* otherwise H-terminated Si(110), band of the bend of SiH bonded to three Si (4 modes per cell) at the reacting site before the step Si2H6(g) → SiH3* + SiH3* (at two bonded surface atoms (bare Ge and bare Ge)), 1.3 nm² cell: PBEsol (remark: not checked against measurements) IIR per cell (E ⊥ surface) 1.5 km/mol
* amorphous SiO2 with 2.1 OSiMe3 and 2.1 OH per nm², band of the Si-O stretch of OH bonded to Si (mixed with the bend of OH bonded to Si; motion of the slab's own bonds; one mode per cell), 1.5 nm² cell: PBEsol (remark: not checked against measurements; one small patch, and a learned potential made the glass; rough, from few k-points) IR intensity per cell summed over both in-plane directions 750 km/mol